Simulation summary

1. Ca2RhB10 [Pbam]: r²SCAN average volume of calcium atoms by Bader partitioning 12.4 Å³, average volume of rhodium atoms by Bader partitioning 17.1 Å³, average volume of boron atoms by Bader partitioning 9.4 Å³
2. orthorhombic Sc4P3S [Cmmm, No. 65]: r²SCAN average volume of scandium atoms by Bader partitioning 10.5 Å³, average volume of phosphorus atoms by Bader partitioning 26.9 Å³, average volume of sulfur atoms by Bader partitioning 25.3 Å³
3. rhombohedral SrCaPdAl [R3m, No. 160]: r²SCAN+rVV10 average volume of strontium atoms by Bader partitioning 30.8 Å³, average volume of calcium atoms by Bader partitioning 31.0 Å³, average volume of palladium atoms by Bader partitioning 41.8 Å³, average volume of aluminum atoms by Bader partitioning 22.8 Å³
4. Ba2Y2Bi2S [I4/mmm]: r²SCAN+rVV10 average volume of barium atoms by Bader partitioning 33.4 Å³, average volume of yttrium atoms by Bader partitioning 17.7 Å³, average volume of bismuth atoms by Bader partitioning 56.2 Å³, average volume of sulfur atoms by Bader partitioning 26.2 Å³
5. tetragonal LaRuIrB2 [I-4m2, No. 119]: r²SCAN average volume of lanthanum atoms by Bader partitioning 21.3 Å³, average volume of ruthenium atoms by Bader partitioning 16.6 Å³, average volume of iridium atoms by Bader partitioning 19.1 Å³, average volume of boron atoms by Bader partitioning 11.0 Å³
6. tetragonal Mn2FeZn [P4mm, No. 99]: r²SCAN average volume of manganese atoms by Bader partitioning 13.4 Å³, average volume of iron atoms by Bader partitioning 13.4 Å³, average volume of zinc atoms by Bader partitioning 14.1 Å³
7. orthorhombic Sr2CaPt2 [Immm, No. 71]: r²SCAN average volume of strontium atoms by Bader partitioning 21.3 Å³, average volume of calcium atoms by Bader partitioning 16.5 Å³, average volume of platinum atoms by Bader partitioning 40.0 Å³
8. cubic Cu2In [Fd-3m, No. 227]: r²SCAN average volume of copper atoms by Bader partitioning 13.1 Å³, average volume of indium atoms by Bader partitioning 17.7 Å³
9. monoclinic AgAu6Zn2 [C2/m, No. 12]: r²SCAN average volume of silver atoms by Bader partitioning 15.7 Å³, average volume of gold atoms by Bader partitioning 18.7 Å³, average volume of zinc atoms by Bader partitioning 11.7 Å³
10. orthorhombic Sr2CuAu2 [Immm, No. 71]: r²SCAN average volume of strontium atoms by Bader partitioning 20.4 Å³, average volume of copper atoms by Bader partitioning 21.7 Å³, average volume of gold atoms by Bader partitioning 32.2 Å³
11. monoclinic Cs2TlInCl4 [P2/m, No. 10]: r²SCAN+rVV10 average volume of cesium atoms by Bader partitioning 38.9 Å³, average volume of thallium atoms by Bader partitioning 33.4 Å³, average volume of indium atoms by Bader partitioning 32.7 Å³, average volume of chlorine atoms by Bader partitioning 36.0 Å³
12. Mn3CoNi12 [P4/mmm]: r²SCAN average volume of manganese atoms by Bader partitioning 10.0 Å³, average volume of cobalt atoms by Bader partitioning 10.4 Å³, average volume of nickel atoms by Bader partitioning 11.3 Å³